Simulation summary

formula; space group; functional; result; experiment
Ti2AlC MAX phase; P6_3/mmc; r2SCAN; "theoretical density 4.04 g/cc; energy relative to competing phases -13 meV atom⁻¹; E_coh 5.94 eV/atom; density of states at the Fermi energy 0.31 per eV per atom"; density 4.11 g/cm³
LiMg2Al9Sb8Te4; I222; r²SCAN+rVV10; "theoretical density 4.13 g/cc; energy relative to competing phases 44 meV atom⁻¹; E_coh 3.40 eV/atom"; -
Cu15Sb4BTe20; I-4; r2SCAN; "theoretical density 6.16 g/cc; energy relative to competing phases 52 meV atom⁻¹; E_coh 3.05 eV/atom; density of states at the Fermi energy 0.38 per eV per atom"; -
Sm3Co2Ge3; Cmcm; r2SCAN; "theoretical density 8.12 g/cc; energy relative to competing phases 45 meV atom⁻¹; density of states at the Fermi energy 0.33 per eV per atom"; -
BaSc19As13S7; Pmmm; r2SCAN; "theoretical density 4.50 g/cc; energy relative to competing phases 35 meV atom⁻¹; E_coh 5.20 eV/atom; density of states at the Fermi energy 0.28 per eV per atom"; -
Li11Mg2N5; P6_3/mmc; r2SCAN; "theoretical density 1.98 g/cc; energy relative to competing phases 22 meV atom⁻¹; E_coh 3.02 eV/atom"; -
MnCo4Al5; R-3m; r2SCAN; "theoretical density 5.93 g/cc; energy relative to competing phases 45 meV atom⁻¹; E_coh 4.46 eV/atom; density of states at the Fermi energy 0.25 per eV per atom"; -
Ba2GaSnTaON2; P4/nmm; r2SCAN; "theoretical density 7.18 g/cc; energy relative to competing phases 113 meV atom⁻¹; E_coh 5.19 eV/atom; density of states at the Fermi energy 0.08 per eV per atom"; -
ordered Cd0.8Zn0.2Te; I-4; r²SCAN+rVV10; "theoretical density 5.77 g/cc; energy relative to competing phases 3 meV atom⁻¹; E_coh 2.47 eV/atom"; -
BaSc2OTe2; P4/mmm; r2SCAN; "theoretical density 5.45 g/cc; energy relative to competing phases 141 meV atom⁻¹; E_coh 5.00 eV/atom; density of states at the Fermi energy 0.48 per eV per atom"; -
CsTlTe2; I4/mcm; r²SCAN+rVV10; "theoretical density 6.24 g/cc; energy relative to competing phases 11 meV atom⁻¹; E_coh 2.73 eV/atom"; -
CuGe7V8O32; Cm; r²SCAN+U; "theoretical density 5.35 g/cc; energy relative to competing phases 26 meV atom⁻¹"; -